Simulation summary

When BaZrAsPO$_8$ [Cm] is calculated with MACE-MPA-0 (machine-learned potential) (remark: doubtful: the cell and its end members may not have kept one structure), the enthalpy of mixing ΔH$_{mix}$ from the C2/m end members BaZrAs$_2$O$_8$ and BaZrP$_2$O$_8$ is 2.853 meV atom⁻¹.